Computed values

| formula | space group | case | functional | CBM depth below vacuum [eV] |
|---|---|---|---|---|
| Hf3N4 (hafnium(IV) nitride) | R-3m, No. 166 | (11-20) surface plane, 8.5-Å-thick slab | optB88-vdW | 2.51 |
| TiRuO3 | P2_1/m, No. 11 | (110) surface plane, 10.8-Å-thick slab | rev-vdW-DF2 | 4.63 |
| AcOBr | P4/nmm | (101) surface, 11.1 Å film | r²SCAN+D3(BJ)-ATM | 0.77 |
| KNaPH | P3m1, No. 156 | (11-20) surface plane, 12.4-Å-thick slab | GGA-PBEsol | 1.85 |
| GaAlSb2 | I-42d | (110) surface, 13.0 Å film | LDA | 4.17 |
| Cs2CuAuCl2Br4 | I4/mmm, No. 139 | (100) surface plane, 11.2-Å-thick slab | GGA-PBEsol | 5.25 |
| CdClI | - | Br substituting for Cl in a sheet, 1 in 12 | HSE | 3.24 |
| GeAs2Te4 | R-3m, No. 166 | free-standing 2D crystal, 1-layer slab | HISS | 4.18 |